{"formula": "Ta2Sn", "sg": "No. 139", "case": "Ti on the Ta site, 1 in 18", "xc": "r2SCAN+SOC", "density of states within about 0.4 eV of the Fermi level [states/eV per atom]": 0.446}
{"formula": "Ca4RhAu3", "sg": "R-3m", "xc": "WC", "density of states within about 0.4 eV of the Fermi level [states/eV per atom]": 0.476}
{"formula": "Ti13Si3", "sg": "No. 25", "case": "neutral vacant Si site (site 1 of 3), 32-atom cell", "xc": "DFT-PBEsol", "density of states within about 0.4 eV of the Fermi level [states/eV per atom]": 1.080}
{"formula": "W2N3", "case": "C substituting for N (3-fold site) in a sheet, 1 in 21", "xc": "DFT (LDA)", "density of states within about 0.4 eV of the Fermi level [states/eV per atom]": 0.418}
{"formula": "Hf4Co7Ge6", "sg": "No. 229", "case": "Ti on the Hf site, 1 in 8", "xc": "TM", "density of states within about 0.4 eV of the Fermi level [states/eV per atom]": 0.561}
{"formula": "CaLa2Si2", "sg": "No. 127", "case": "Ga on the Si site, 1 in 12", "xc": "r2SCAN+SOC", "density of states within about 0.4 eV of the Fermi level [states/eV per atom]": 0.516}
{"formula": "La4As3Se", "sg": "No. 13", "case": "neutral vacant Se site, 32-atom cell", "xc": "DFT (LDA)", "density of states within about 0.4 eV of the Fermi level [states/eV per atom]": 0.361}
{"formula": "HfNiAl5", "sg": "No. 123", "case": "neutral native Ni interstitial, 28-atom cell", "xc": "DFT-HSE06", "density of states within about 0.4 eV of the Fermi level [states/eV per atom]": 0.295}
{"formula": "BiSb2GaTe6", "sg": "No. 1", "case": "neutral vacant Te site (next to 2 Ga), 30-atom cell", "xc": "rVV10", "density of states within about 0.4 eV of the Fermi level [states/eV per atom]": 0.219}
{"formula": "Pb2CdSnTe4", "sg": "No. 99", "case": "Bi on the Te site (next to 1 Cd, 1 Pb and 4 Sn), 1 in 16", "xc": "DFT (LDA)", "density of states within about 0.4 eV of the Fermi level [states/eV per atom]": 0.246}
{"formula": "Zr3In", "sg": "No. 194", "case": "Cd on the In site (site 2 of 2), 1 in 8", "xc": "DFT-PBEsol", "density of states within about 0.4 eV of the Fermi level [states/eV per atom]": 0.947}
{"formula": "Ti5MoCu2", "sg": "I4/mmm", "case": "neutral Mo vacancy, 32-atom cell", "xc": "DFT-HSE06", "density of states within about 0.4 eV of the Fermi level [states/eV per atom]": 0.973}
{"formula": "Ba8CuGa2", "sg": "No. 12", "xc": "vdW-DF3-opt2", "density of states within about 0.4 eV of the Fermi level [states/eV per atom]": 1.089}
{"formula": "Rh3AuZn4", "sg": "No. 47", "case": "Ag on the Au site, 1 in 4", "xc": "r2SCAN+rVV10", "density of states within about 0.4 eV of the Fermi level [states/eV per atom]": 0.315}
{"formula": "Ti6GaSn2", "sg": "No. 157", "case": "neutral native Sn interstitial, 27-atom cell", "xc": "DFT-HSE06", "density of states within about 0.4 eV of the Fermi level [states/eV per atom]": 0.588}
{"formula": "CoNb3S6", "sg": "No. 182", "case": "Zr on the Nb site (site 1 of 2), 1 in 12", "xc": "r2SCAN+SOC", "remark": "doubtful: a missing or small moment may come from starting with too little spin, or none", "density of states within about 0.4 eV of the Fermi level [states/eV per atom]": 0.409}
{"formula": "Zr7C2N5", "sg": "P-1", "xc": "DFT-HSE06", "density of states within about 0.4 eV of the Fermi level [states/eV per atom]": 0.253}
{"formula": "Nb5GaSn2", "sg": "No. 15", "case": "neutral vacant Sn site, 32-atom cell", "xc": "DFT-HSE06", "density of states within about 0.4 eV of the Fermi level [states/eV per atom]": 0.498}
{"formula": "GaAl3N2As2", "sg": "No. 156", "xc": "DFT-r2SCAN", "density of states within about 0.4 eV of the Fermi level [states/eV per atom]": 0.091}
{"formula": "BaMg11Zn", "sg": "No. 12", "xc": "r2SCAN+SOC", "density of states within about 0.4 eV of the Fermi level [states/eV per atom]": 0.425}
{"formula": "NbTi3O8", "sg": "C2/m", "case": "neutral O interstitial, 36-atom cell", "xc": "DFT-PBEsol", "density of states within about 0.4 eV of the Fermi level [states/eV per atom]": 0.314}
{"formula": "Zr6RuTe2", "sg": "No. 157", "case": "Br on the Te site, 1 in 6", "xc": "DFT-HSE06", "density of states within about 0.4 eV of the Fermi level [states/eV per atom]": 0.553}
{"formula": "TaIrSi", "sg": "No. 62", "case": "Mn on the Ta site, 1 in 8", "xc": "DFT-r2SCAN", "density of states within about 0.4 eV of the Fermi level [states/eV per atom]": 0.361, "spin polarisation near the Fermi level [%]": 8.02, "net spin moment of the cell [μB]": 3.284, "largest spin moment on one atom [μB]": 3.828}
{"formula": "inverse Heusler Fe2CoGe", "xc": "DFT-PBEsol", "density of states within about 0.4 eV of the Fermi level [states/eV per atom]": 0.632, "spin polarisation near the Fermi level [%]": -0.96, "largest spin moment on one atom [μB]": 2.666}
{"formula": "Ti3Ir2CoGa2Al", "sg": "No. 38", "xc": "MS-PBEl", "density of states within about 0.4 eV of the Fermi level [states/eV per atom]": 0.480, "spin polarisation near the Fermi level [%]": 11.80, "largest spin moment on one atom [μB]": 0.544}
{"formula": "RbMnAs", "sg": "No. 129", "case": "neutral vacant As site, 24-atom cell", "xc": "DFT-r2SCAN", "remark": "doubtful: this method may have relaxed the cell to another structure than the given one", "density of states within about 0.4 eV of the Fermi level [states/eV per atom]": 0.310, "spin polarisation near the Fermi level [%]": -7.13, "net spin moment of the cell [μB]": 0.756, "largest spin moment on one atom [μB]": 4.046}
{"formula": "ZrTi4NbN6", "sg": "No. 156", "case": "neutral Zr-on-Nb antisite, 48-atom cell", "xc": "DFT-HSE06", "remark": "doubtful: the cells may differ in a second way, such as a distortion that only some of them made, so their differences needn't come from the stated change", "density of states within about 0.4 eV of the Fermi level [states/eV per atom]": 0.318}
{"formula": "FeCo2PtNi4", "sg": "No. 47", "case": "neutral vacant Ni site (next to 4 Co, 4 Fe and 4 Ni), 32-atom cell", "xc": "r2SCAN+rVV10", "density of states within about 0.4 eV of the Fermi level [states/eV per atom]": 0.759, "spin polarisation near the Fermi level [%]": -64.23, "net spin moment of the cell [μB]": 40.23, "largest spin moment on one atom [μB]": 3.061}
{"formula": "BaRh3Ge2", "sg": "No. 191", "xc": "DFT-PBEsol", "density of states within about 0.4 eV of the Fermi level [states/eV per atom]": 0.360}
{"formula": "Co2Zr3Si4", "sg": "C2/m", "case": "Sc substituting for Zr (13-fold site), 1 in 9", "xc": "r2SCAN+SOC", "density of states within about 0.4 eV of the Fermi level [states/eV per atom]": 0.549}
{"formula": "Sc2C", "sg": "P-3m1", "case": "Co substituting for Sc, 1 in 18", "xc": "r2SCAN+rVV10", "density of states within about 0.4 eV of the Fermi level [states/eV per atom]": 0.693}
{"formula": "YCu4Ga", "sg": "No. 65", "case": "neutral native Y interstitial, 36-atom cell", "xc": "HSEsol", "density of states within about 0.4 eV of the Fermi level [states/eV per atom]": 0.342}